Simulation summary

Formula	System	Method	Remark	Binding energy Eb of the carbon 1s level with respect to the vacuum level of the surface without adsorbates (calibrated to one measured line) [eV]
hydroxylated monoclinic HfO2(001) surface (7.6 bridging OH/nm²)	C atom (bonded to 3 H and N; one of 8 alike) of intact adsorbed Hf(NMe2)4, θ = 0.95 nm⁻²	HSE06 ΔSCF on r2SCAN+rVV10 geometries	its lab check passed, but had no case like this; at best metastable, as a reacted form is lower	290.41